Within PET-OMat-S (machine-learned potential), RuPtNi2Ge2 (space group #99) is found to have a softest optical mode frequency at q = 0 (negative if unstable) of 84.19 cm-1.